Q: What does OFR2 give for a neutral Sn vacancy (VSn) (4-fold site) in Pd₂Sn₄Sb (space group R3̄m, rhombohedral) (28-atom supercell, referenced to the pure elements) (remark: doubtful: it includes the strain energy of another functional's geometry)?
A: The formation energy E_f is 0.89 eV.

Q: What does GGA-PBEsol give for a neutral V vacancy (14-fold site) in V8W5 (space group R-3m) (52-atom cell, V-rich)?
A: The formation energy E_f is 2.70 eV.

Q: What does PET-OMat-S (machine-learned potential) give for a neutral C vacancy (Vac_C) (site 1 of 2) in V₅Al₂C₃ (space group R3̄m, rhombohedral) (40-atom supercell, referenced to the pure elements)?
A: The formation energy E_f is 2.71 eV.

Task: estimate the optB88-vdW result for a neutral Mo-on-W antisite (site 3 of 3) in NbW6Mo (space group P4/mmm) (32-atom cell, from the pure elements) (remark: doubtful: it includes the strain energy of another functional's geometry).
Answer: formation energy E_f -0.04 eV